At the r2SCAN with HSE06 band edges level, an oxygen interstitial in diboron trioxide-II shows a transition level above valence band (+2/+1) of 0.26 eV, a transition level below conduction band (+2/+1) of 10.37 eV, a transition level above valence band (+1/0) of 2.61 eV, a transition level below conduction band (+1/0) of 8.03 eV, a transition level above valence band (0/-2) of 4.40 eV and a transition level below conduction band (0/-2) of 6.23 eV.
At the r2SCAN+rVV10 level, monoclinic Ba3As14(011) (space group P2_1/c) (As termination above a half-occupied layer of As, Ba, As, As and 2 As) shows an outer atoms move out from slab middle (As) of 0.06 Å.
At the r2SCAN+rVV10 level, rhombohedral Y2BiSb(0001) (space group R-3m) (a half-occupied layer of Bi termination above Y) shows a tensile surface stress averaged over directions of 0.2 N/m.
At the r2SCAN with HSE06 band edges level, Mg on Ge's site in Mg2GeSe4 (space group Pnma) (remark: further charges may be stable) shows a zero phonon line (electron capture at charge +2) of 1.45 eV, a relaxation energy (electron capture at charge +2) of 1.08 eV, a mean phonon energy (electron capture at charge +2) of 15 meV, a lower bound on the Huang Rhys factor (electron capture at charge +2) of 70.0 and a classical barrier to nonradiative capture (electron capture at charge +2) of 0.03 eV.